crystal & symmetry & system & method & remark & result \\
\hline
amorphous In-Ga-O with In:Ga = 1:5 & - & 108 O atoms, quenched sample no. 3, free of defects & DFT-r2SCAN & not checked against measurements; a learned potential made the glass & initial-state O 1s XPS shift (std. dev. over atoms) 0.37 eV; lowest O 1s binding energy relative to the mean over O atoms (initial state) -1.08 eV; maximum initial-state O 1s binding-energy shift relative to the mean over these atoms 0.94 eV \\
reaction Ru(cod)(CO)3* → Ru(CO)3* + cod* on Ru(0001) precovered with 10.1 H per nm² & - & 1.59 nm² cell, cod: 1,5-cyclooctadiene & optB88-vdW//rev-vdW-DF2 & the same calculation in rev-vdW-DF2 missed its lab check on clean surfaces' barriers; a bond is so stretched that an adsorbate may be little more than its pieces; a ligand is bound by another atom than usual; the search may have missed a lower arrangement of the layer; only an estimate, as no saddle converged & forward activation barrier from the adsorbed reactant 2.53 eV \\
WC & P-6m2 & free-standing 0.71 nm thick (0001) film, 5 atomic layers, both faces W-terminated, with 6.8 N atoms/nm² adsorbed in an ordered layer on the top face, 300 K, current along [11-20] & PBEsol on rescaled r2SCAN geometries & not checked against measurements & ballistic conductance per unit width at E − E$_{F}$ = -0.2 eV 7.65 G₀/nm; ballistic conductance per unit width at E − E$_{F}$ = -0.1 eV 7.06 G₀/nm; ballistic conductance per unit width at E − E$_{F}$ = +0.1 eV 5.31 G₀/nm; ballistic conductance per unit width at E − E$_{F}$ = +0.2 eV 4.39 G₀/nm \\
zinc blende GaSb & - & copper dopant on a gallium site, q = -2, defect density 1×10²⁰ cm⁻³, without phonon-carrier scattering & PBEsol (partly with r2SCAN force constants) + T-matrix and Boltzmann transport & the same calculation in r2SCAN missed its lab check on dopants that give free carriers; the host's gap nearly or wholly closes in this functional & average phonon-defect relaxation rate 1/τ at 0.5 THz, mass mismatch only 0.00018 ns⁻¹; average phonon-defect relaxation rate 1/τ at 1 THz, mass mismatch only 0.0050 ns⁻¹; average phonon-defect relaxation rate 1/τ at 1.5 THz, mass mismatch only 0.11 ns⁻¹; average phonon-defect relaxation rate 1/τ at 2 THz, mass mismatch only 0.15 ns⁻¹; average phonon-defect relaxation rate 1/τ at 3 THz, mass mismatch only 0.023 ns⁻¹ \\
amorphous oxide with a metal composition of In:Ga:Zn = 4:1:1 & - & Ga atom (bonded to 4 O; 3.55 Å from the defect) at an O vacancy holding one H (charge -1; as H on metal; the missing O was bonded to 2 In, 1 Ga and 1 Zn; nearest metals Zn at 2.0 Å, In at 2.2 Å, In at 2.3 Å, Ga at 2.5 Å and Ga at 3.3 Å) & HSE06 on r2SCAN geometries & such values missed their lab check; a learned potential made the glass; it may ionize in a larger cell; metals trap two of the electrons, and in HSE06 such forms are almost never as stable as charge +1 & ⁷¹Ga C_Q 12.0 MHz \\
GaN (10$\bar{1}$0) surface, otherwise clean & - & reaction SiH4(g) + NH2* → NH(SiH3)* + H2(g) (exchange with a surface group; the molecule's Si atom gives one of its own H atoms to the leaving group, and takes the surface's) at a surface Ga atom, H on an adjacent N, 1.32 nm² surface cell & RPBE//r2SCAN+rVV10 & not checked against measurements; other bonds change too; the reference surface relaxed to a lower form; the surface rearranged as it relaxed & energy of the separated products relative to the separated reactants -0.73 eV; reaction energy from separated reactants to adsorbed products, before desorption -0.70 eV; E$_{des}$ of the gaseous product -0.04 eV \\
gas-phase protolysis MoH2Cp2 + H2O2 → MoH(OOH)Cp2 + H2 & - & - & ωB97M-V//ωB97X-D3(BJ) & this method missed its lab check on transition metals' reaction enthalpies & enthalpy change from reactants to products at 298 K -5.0 kJ mol⁻¹; ΔG$_{r}$ at 1 bar and 100 °C 11.8 kJ mol⁻¹; ΔG$_{r}$ at 1 bar and 200 °C 16.0 kJ mol⁻¹; ΔG$_{r}$ at 1 bar and 300 °C 19.9 kJ mol⁻¹; ΔG$_{r}$ at 1 bar and 400 °C 23.5 kJ mol⁻¹ \\
bare Si(001)-2×1 & - & gain peak (mostly the Ge-H stretch of GeH bonded to Ge and two Si) in the infrared difference spectrum (after less before, reacting groups only, field normal to the surface, 20 cm-1 line width) of the step Ge2H6(g) → Ge2H5* + H* (at the two atoms of one dimer (bare Ge and bare Ge)), computational cell 2.4 nm² in area & r2SCAN+rVV10 & not checked against measurements; the product may have lower forms & IR intensity gained per cell (single-line equivalent at equal height) 21 km/mol \\
Ta–O bond cleavage in TaO(OH)$_{2}$-OTaO(OH)$_{2}$ (a cluster model of Ta$_{2}$O$_{5}$) by H$_{2}$PO$_{4}$⁻ in aqueous solution & - & 3 additional explicit water molecules, 1 M etchant, pathway in which the metal first binds the incoming group & PBE0-D3(BJ)/SMD//B3LYP-D4 & this method missed its lab check; the change with temperature is unreliable; the metal has fewer neighbors than in many solids, so may react far more easily than its film; the metal may hold too few waters; ωB97M-V's barriers on metals are below measured ones; forms with a further bridge, which can be much lower, were left out & per-bond log10 TST rate (rate in s⁻¹) for 1 M etchant at T = 80 °C 4.7; per-bond log10 TST rate (rate in s⁻¹) for 1 M etchant at T = 160 °C 6.1 \\
distorted form of the adsorbate-free c-TaN(100) surface & - & Cl atom (in ClMoO2; bonded to Mo) of the adsorbed product of the step MoO2Cl2 → MoO2Cl* + Cl*, adsorbed at a surface density of 0.65 × 10¹⁴ per cm² & PBEsol ΔSCF on r2SCAN+rVV10 geometries & not checked against measurements; the thin slab distorts; the surface is metastable, as it has a lower form; the program warned about the relaxation's electronic state; the slab is probably too thin, so it may be 0.4 eV off; the product may have lower forms & Cl 2p3/2 binding energy shift relative to Cl bonded to Mo in gas-phase MoO$_{2}$Cl$_{2}$ (work function of the adsorbate-free surface added) -4.85 eV \\
the reactant complex of the gas-phase protolysis SnCl2 + (CH3)2NNH2 → Sn(CH3N(CH3)NH)Cl + HCl & - & singlet & ωB97X-D3(BJ) & - & d(Sn–Cl) for the bond broken by the reaction 2.41 Å; tin-chlorine bond order from Mayer analysis for the bond that the reaction breaks 0.84; d(H–N) for the bond broken by the reaction 1.02 Å; hydrogen-nitrogen bond order from Mayer analysis for the bond that the reaction breaks 0.97; r_Sn–N (bond formed during the reaction) 2.35 Å; Sn-N Mayer bond order (bond formed by the reaction) 0.43 \\
CH3NH2 adsorbed on Pt(111) & - & - & optB88-vdW//rev-vdW-DF2 & the same calculation in rev-vdW-DF2 missed its lab check on binding energies & Gibbs adsorption energy within the harmonic approximation at 200 °C and 10 Pa -0.16 eV; Gibbs adsorption energy within the harmonic approximation at 300 °C and 10 Pa 0.09 eV; Gibbs adsorption energy within the harmonic approximation at 400 °C and 10 Pa 0.34 eV \\
(2×2) phase of fcc-site O on Ir(111) at 1/4 ML coverage & - & Cl atom (bonded to Mo; Cl-Mo 2.26 Å; one of 2 alike) of intact adsorbed MoCl5, adsorbed at a surface density of 0.98 × 10¹⁴ per cm² & RPBE ΔSCF on r2SCAN+rVV10 geometries & its lab check passed, but had no case like this; may be in another magnetic state; at best metastable, as a reacted form is lower; a bond of the surface opens & Cl 2p3/2 BE (vs. E$_{F}$, one-point calibration to experiment) 197.48 eV \\
Ga vacancy near the interface between Al$_{2}$SiO$_{5}$ and GaN(0001) & - & GaN (000$\bar{1}$) N-face against Al$_{2}$SiO$_{5}$, interface 2, 4.1 Å into GaN, site bonded to 4 N & DFT-HSE06 & one site in one model; this method missed its lab check & ε$_{vert}$(-1→-2) − E$_{VBM}$(GaN) 2.61 eV; reorganization energy in the final charge state, q = -1 → -2 0.70 eV; ε$_{vert}$(-2→-1) − E$_{VBM}$(GaN) 1.33 eV; reorganization energy in the final charge state, q = -2 → -1 0.59 eV; configuration coordinate displacement ΔQ for the -1/-2 transition 2.0 amu^½ Å \\
midpoint configuration between AbC AcB and AbC BaC in antiparallel-stacked bilayer CaI$_{2}$ & - & site letters run upward through the stack, cations lowercase and anions uppercase & HSE06-D3(BJ) on r2SCAN+rVV10 geometries & not checked against measurements; sensitive to the layer spacing, which this method didn't relax & stacking energy with respect to AbC AcB 24.41 meV per unit cell \\
F-covered AlN(10$\bar{1}$0) at a coverage of 13.0 F atoms/nm², starting from the clean surface & - & removal of one surface atom as AlF3(g), periodic surface cell, 0.93 nm² in area & HSE06//r2SCAN+rVV10 & not checked against measurements; a rebuilt layer, which a real surface needn't reach; an upper bound; not fully relaxed & energy cost of removal at the easiest site found, with any ligands abstracted from the surface 3.34 eV \\